H$_5$Hf$_2$SiW$_2$ (P4/nmm), metal: Li, role: anode, start: crystal / r2SCAN / capacity for Li down to 0.05 V: 177 mAh/g / change of volume with Li down to 0.05 V: 72 %